Computed values

HSE06 at r2SCAN's lattice run on diamond cubic Si, H_i, charge +1, D3d symmetry, local vibrational mode: the only one, an asymmetric Si-H-Si stretch (remark: rough, as the stretch pulls hard on its neighbours) finished: harmonic vibrational frequency (64-site supercell, single k-point) = 2164 cm-1
HSE06 on r2SCAN geometries run on amorphous Ga-Zn-O with Ga:Zn = 2:1, Zn atom (neighbours O at 1.94, 2.02 and 2.02 Å; H at 1.80 Å; nearest metal Ga at 2.78 Å; 1.8 Å from the defect) at an O vacancy holding one H (charge 0; as H on metal; the missing O was bonded to 2 Ga and 1 Zn; nearest metals Ga at 1.7 Å, Ga at 2.1 Å, Zn at 2.2 Å, Ga at 3.1 Å and Ga at 3.3 Å) (remark: a learned potential made the glass; it may ionize in a larger cell; this form is never the stable one in HSE06) finished: s contribution to the local spin moment in the PAW sphere = 0.010 electrons, atomic p spin population (PAW sphere) = 0.009 electrons, d-projected spin population within the atomic PAW sphere = 0.002 electrons
HSE06 ΔSCF on r2SCAN+rVV10 geometries run on bare α-Al2O3 (0001) substrate, surface Al atom (bonded to 3 O, and to O of the adsorbate; 0.2 Å above the adsorbate-free surface's top heavy atom) beside reacted SiMe3(OMe) (split into C3H9OSi (on Al and O) and CH3 (on Al)), coverage 0.73 per nm² (remark: its lab check passed, but had no case like this; its calibration, in a metal, may not carry over; other products may be lower) finished: BE(Al 2p3/2) relative to E_vac of the surface prior to adsorption (single-line experimental calibration) = 78.45 eV
r2SCAN-D4//ωB97X-D3(BJ) run on the gas-phase dissociative ionization e⁻ + AlMe2(GeH3) → AlMe(GeH3)⁺ + CH3 + 2 e⁻ (remark: not checked against measurements) finished: thermochemical threshold at 0 K = 9.55 eV